DFT results

According to r2SCAN+U shifted to the HSE06 gap, YFeIrO6 [P-31c, trigonal] has a n_⊥c (λ = 589 nm) of 3.20 and a refractive index along the c axis at 589 nm of 3.18.

According to r2SCAN shifted to the HSE06 gap with spin–orbit coupling, CdTe [P42/mnm, tetragonal] has a n_⊥c (λ = 589 nm) of 2.89 and a refractive index along the c axis at 589 nm of 2.92. Experiment gives CdTe (F-43m) a refractive index of 2.67 (below the gap) and a refractive index of 2.75 (below the absorption edge).